First-principles data

At the rev-vdW-DF2 level, CHCOH_ads on rhodium (211) shows a zero-point energy change on adsorption of 0.08 eV, a net Bader charge on the adsorbate of -0.29 e, a work function change on adsorption (one adsorbate per 1.07 nm²) of -0.06 eV and a highest harmonic wavenumber of the adsorbate of 3521 cm-1.
At the ωB97M-V//ωB97X-D3(BJ) level, the gas-phase dissociative electron attachment e⁻ + SnCl3(NEtMe) → SnCl3 + NEtMe⁻ (remark: not checked against measurements) shows a thermochemical threshold energy at 0 K of 1.93 eV.
At the transition-state theory on r2SCAN-D4//PBE0-D3(BJ) level, the gas-phase reaction AlH3(NMe3) + H2O → AlH2(OH)(NMe3) + H2 (remark: not checked against measurements; the barrier from the reactants' complex may be much higher) shows a log10 of the rate per molecule in s⁻¹ under 100 Pa of the co-reactant (200 °C) of 1.3, a log10 of the rate per molecule in s⁻¹ under 100 Pa of the co-reactant (300 °C) of 1.6 and a log10 of the rate per molecule in s⁻¹ under 100 Pa of the co-reactant (400 °C) of 1.8.
At the r2SCAN+rVV10 level, initially clean NiAl(110) after adsorption of 17.3 H atoms per nm² (0.92 nm² cell) shows a mean Bader charge before the modification (surface Ni bonded to 3 H of the added atoms) of -1.81 e, a mean Bader charge after the modification (surface Ni bonded to 3 H of the added atoms) of -0.75 e, a mean length of the intact back bonds to Al before the modification (surface Ni bonded to 3 H of the added atoms) of 2.448 Å and a mean length of the intact back bonds to Al after the modification (surface Ni bonded to 3 H of the added atoms) of 2.530 Å.
At the r2SCAN+rVV10 with HSE06 band edges level, interstitial Al in ZnTe in F-43m (with the pure elements as reservoirs) (remark: a lower state may be missing; the guest may have taken a host atom's site; not checked against measurements) shows a formation energy with Fermi level in mid gap of 2.39 eV and a most stable charge with Fermi level in mid gap of 1 e.
At the ωB97M-V//ωB97X-D3(BJ) level, F⁻ formation from gas-phase RuF(NH₂)⁻ by neutral loss of Ru(NH₂) (remark: not checked against measurements) shows a dissociation energy at 0 K of 3.21 eV.
According to LAK on r2SCAN geometries, an In atom (bonded to 6 O; 3.96 Å from the defect) at interstitial H (charge -1; as a hydroxyl; nearest metals In at 2.5 Å, Zn at 2.6 Å, In at 2.7 Å, In at 2.7 Å and In at 3.0 Å) in amorphous mixed oxide of indium, gallium and zinc in the atomic proportions 4:1:1 (remark: such values missed their lab check, which had only other elements; a learned potential made the glass; it may ionize in a larger cell; metals trap two of the electrons, and in HSE06 such forms are almost never as stable as charge +1; the sign means little, as η is near 1) has a quadrupole coupling C_Q of ¹¹⁵In of 138 MHz.
According to DFT-PBEsol, layered hexagonal (held flat) GaN (clamped to the wurtzite phase's (0001) plane at +3% biaxial strain) (remark: not checked against measurements) has an energy relative to the wurtzite film of 421.0 meV per formula unit.
At the B2GP-PLYP-D3(BJ)//ωB97X-D3(BJ) level, dissociative electron ionisation of an isolated CoCl₂(PH₃) molecule giving neutral CoCl(PH₃), Cl⁺ and 2 outgoing electrons (remark: not checked against measurements) shows a thermochemical threshold energy at 0 K of 15.91 eV.
According to rev-vdW-DF2, the band of the Sb-H stretch of SbH2 bonded to Ge (2 modes per cell) at the reacting site after the step SbH3(g) → SbH2* + H* (at the two atoms of one dimer (bare Ge and bare Ge)) on otherwise H-terminated Si(001)-2×1 (2.4 nm² cell) (remark: the product may have lower forms) has a mean length of the stretching bonds of 1.741 Å.
According to rev-vdW-DF2, an ordered monolayer of the amine C8H19N (R-NH2 → RNH2*, R = octyl) on bare (100)-oriented copper surface (remark: this kind of calculation missed its lab check; at one density or more, not every molecule is bonded to the surface) has a packing density with the lowest energy per molecule (out of 3.94, 4.51 and 5.26) of 3.94 molecules/nm².
According to DFT-r2SCAN, polar orthorhombic (Pca21) Hf0.5Zr0.5O2 with Gd on 6.25% of the cation sites and compensating vacancies on 1.56% of the O sites (clamped to the polar phase's (111) plane at +2% biaxial strain, in its own lowest orientation, one quasi-random Hf15Zr15Gd2O63 cell) (remark: not checked against measurements) has an energy relative to the polar Pca21 film of 0.0 meV per formula unit.
At the HSE06 (partly with r2SCAN force constants) + T-matrix and Boltzmann transport level, S on O's site in monoclinic HfO2 in P21/c (threefold O site, neutral, S relaxed off the site, averaged over directions) (remark: the same calculation in r2SCAN missed its lab check; the host's anharmonic force constants fit less well than usual) shows a threshold defect concentration (lowering the lattice thermal conductivity at 300 K by 10%) of 5.6e+19 cm⁻³ and a threshold defect concentration (lowering the lattice thermal conductivity at 300 K by 50%) of 9.2e+20 cm⁻³.
According to ωB97M-V/C-PCM//B3LYP-D4 with no outer waters, the substitution of NH₃ for H₂O in aqueous [Co(H₂O)₆]²⁺ to form [Co(NH₃)(H₂O)₅]²⁺ (remark: the same calculation in ωB97M-V/SMD missed its lab check) has a log10 of the binding constant at 25 °C of 5.0.
At the r2SCAN+rVV10 level, adsorption system of HCl on hydroxylated Y₂O₃(111) (bixbyite), 3.1 bridging OH nm^-2 (coverage 0.52 per nm², intact) (remark: not checked against measurements; at best metastable, as a reacted form is lower in r2SCAN+rVV10) shows an adsorption energy (negative if bound) of -0.36 eV.
At the DFT-r2SCAN level, interstitial O₂ in amorphous In-Ga-O (In:Ga = 1:2) (mean over sites beside voids, Fermi level at the conduction band minimum, against O2 gas) (remark: a learned potential made the glass; not checked against measurements, and a related check on crystals missed; without dispersion) shows a formation energy (charge 0) of 1.07 eV, a formation energy (charge -1) of 0.31 eV and a formation energy (charge -2) of -0.13 eV.
At the DFT-r2SCAN level, a Ga atom (bonded to 5 O; 2.58 Å from the defect) at interstitial H (charge +1; as a hydroxyl; nearest metals Ga at 2.6 Å, Zn at 2.6 Å, Ga at 2.6 Å, Ga at 2.9 Å and Ga at 3.3 Å) in amorphous mixed oxide of indium, gallium and zinc in the atomic proportions 2:3:1 (remark: not checked against measurements; a learned potential made the glass; without the cell's charged background, about 0.2 eV higher per unit of positive charge; with the core hole its sign may differ) shows an initial-state Ga 1s binding-energy shift (relative to its element's mean in the defect-free film) of 0.24 eV and an initial-state Ga 1s binding-energy shift (relative to the same atom without the defect) of 0.33 eV.
According to detailed balance with unit sticking on r2SCAN+rVV10//rev-vdW-DF2, Al(N(CH3)2)Cl2 adsorbed on Al-terminated θ-CuAl2(001) (remark: the same calculation in rev-vdW-DF2 missed its lab check on binding energies) has a log10 of the desorption rate constant in s⁻¹ (200 °C) of -7.2, a log10 of the desorption rate constant in s⁻¹ (300 °C) of -2.8 and a log10 of the desorption rate constant in s⁻¹ (400 °C) of 0.2.
According to transition-state theory on PBE0-D3(BJ) on r2SCAN+rVV10 geometries, one H2O molecule in hydrogenated silicon nitride glass (SiN:H, H atomic fraction 20%) represented by Si₄₄N₆₂H₂₆ (remark: not checked against measurements; the glass is a bond-switching model; may hold only below about 10^1 Pa; for the intact gas, which may also react with the glass; may be too low, as a cell with no path isn't counted; uncertain by an order of magnitude or more; a real film may be far more permeable; in some cells the gas reacts beyond the saddle) has a log10 of the permeability in mol/(m s Pa) (dilute gas, 25 °C, median over 4 cells) of -38.5.
At the DFT-r2SCAN level, H_i in a-In-Ga-Zn-O (In:Ga:Zn = 5:1:6) (charge +1, as a hydroxyl whose O is bonded to In at 2.18 Å, In at 2.26 Å, In at 2.26 Å, with the next O 1.5 Å from H) (remark: a learned potential made the glass; this method's wavenumbers just missed their lab check) shows a harmonic O-H stretch wavenumber of 2434 cm-1, a O-H bond length of 1.032 Å and a Bader charge of H of 0.62 e.
At the RPBE ΔSCF on r2SCAN+rVV10 geometries level, a Si atom (bonded to 3 H, and to 2 Ni and Si of the surface) of intact adsorbed SiH3 on clean NiSi(010) slab (Miller indices referred to the Pnma cell with b shortest) (coverage 0.89 per nm²) (remark: not checked against measurements; the thin slab distorts; the surface is metastable, as it has a lower form; at best metastable, as a reacted form is lower) shows a core-level Si 2p3/2 binding-energy shift (relative to Si bonded to 4 H in gaseous SiH4, after adding the adsorbate-free surface's work function) of -2.41 eV.
At the DD-r2SCAN level, P on O's site in InGaZnO4 in P2/m (with its cations ordered, on the O site with 3 In + 1 Zn neighbours at a mean 2.12 Å, net spin 0 μB at charge +7 and 1 μB at charge +6, in a metastable form at charge +6) (remark: it has rearranged away from the named sites; one charge is never the lowest (negative U); an unsure charge correction; such barriers missed their lab check, and real ones can be far lower) shows a classical capture barrier from the configuration-coordinate curves (hole capture at charge +6) of 0.16 eV.
At the DD-PBE0 level, N on O's site in amorphous In-Ga-Zn oxide (In:Ga:Zn = 2:2:1) (at an O site originally bonded to Ga at 1.93 Å, In at 2.09 Å, Zn at 2.15 Å, In at 2.15 Å) (remark: a learned potential made the glass; not checked against measurements, and a related check on crystals missed; a single hole may be bound too weakly; one site in one model) shows a transition level below conduction band (+1/0) of 1.26 eV, a transition level below conduction band (0/-1) of 1.16 eV, a transition level above valence band (+1/0) of 2.20 eV and a transition level above valence band (0/-1) of 2.30 eV.
According to r2SCAN on r2SCAN+rVV10 geometries, an O atom (in C5H7O2; bonded to C, and to In of the surface; one of 2 alike) of reacted acetylacetone (enol) (split into C5H7O2 (on In) and H (on O)) on clean In₂O₃(111) (bixbyite, space group Ia-3) (coverage 0.56 per nm²) (remark: other products may be lower) has a Bader charge of O (ground state) of -1.24 e, a Bader charge of O (with the core hole, counting its charge) of -0.74 e and an adsorbate's gain of Bader electrons with the core hole (which overstates the charge transfer) of 0.21.
According to DFT-r2SCAN, Si substituting for W at the (112)[1-10] symmetric tilt grain boundary in C11b WSi2 (substituting on the most compressed W site, one antisite atom per 0.82 nm²) (remark: not checked against measurements; the antisite atom relaxes over 1 Å off that site) has a segregation energy from a substitutional site in bulk WSi2 (negative if bound) of -2.28 eV.
At the r2SCAN+rVV10 level, a C atom (bonded to 2 H, and to O and Si of the surface) of intact adsorbed CH2 on α-cristobalite SiO2(101) with 4.9 single silanols per nm² (coverage 0.61 per nm²) (remark: at best metastable, as a reacted form is lower) shows a shortest bond length C-H of 1.08 Å, a longest bond length C-H of 1.09 Å, a bond length C-O (to the surface) of 1.58 Å, a bond length C-Si (to the surface) of 2.01 Å and a height above the adsorbate-free surface's top heavy atom of -0.9 Å.
According to rev-vdW-DF2, the AlH₂Cl* → AlHCl* + H* step on the Al-terminated γ-TiAl(110) slab (remark: this method missed its lab check; a bond is so stretched that an adsorbate may be little more than its pieces) has an activation barrier from the adsorbed reactant of 0.15 eV.
At the rev-vdW-DF2 level, the band of the O-H stretch of OH bonded to Ge (3 modes per cell) at the reacting site before the step O-H* + Hf(NEtMe)4 → O-Hf(NEtMe)3* + HNEtMe on (2×1)-reconstructed Ge(100) surface with each dimer capped by one OH and one H and all OH on the same side of the row (1.3 nm² cell) (remark: not checked against measurements) shows an infrared intensity (per cell, field normal to the surface) of 44 km/mol.
At the DD-RSH-CAM level, the point defect Si_Sc in cubic Sc₂O₃ (on the 24d site with 6 O neighbours at a mean 2.12 Å) (remark: the host's gap may be too wide; this method missed its lab check) shows a transition level above valence band (+1/-1) of 5.93 eV and a transition level below conduction band (+1/-1) of 1.35 eV.
According to DFT-HSE06, interstitial Ni inside the layer in free-standing monolayer 2H-MoS2 (remark: the same atoms are lower as another defect; a hybrid suits the metal reservoir poorly; not checked against measurements) has a formation energy when neutral (from fcc Ni) of 6.96 eV.
According to LC-ωPBE-D3(BJ)/SMD//B3LYP-D4, the reaction of Si(OH)₃(OAs(OH)₂) with H₃PO₄ in water to give Si(OH)₃(OP(O)(OH)₂) and As(OH)₃ (undissociated molecules at 1 mol/L in pure water, no explicit solvent) (remark: checked against only a few measurements) has a Gibbs energy of reaction at 25 °C of -1.2 kJ/mol.
According to harmonic transition-state theory on RPBE//rev-vdW-DF2, the reaction SiClOCH(CH3)2* → SiOCH(CH3)2* + Cl* on Si-terminated C54-TiSi2(111) has a log10 of the forward rate constant in s⁻¹ (200 °C) of 4.2, a log10 of the forward rate constant in s⁻¹ (300 °C) of 5.7, a log10 of the forward rate constant in s⁻¹ (400 °C) of 6.7 and a log10 of the backward rate constant in s⁻¹ (300 °C, per site at unit coverages) of 9.5.